## MnSiY$_2$ [Amm2]
DFT-r2SCAN results
volume: 23.5 Å³ per atom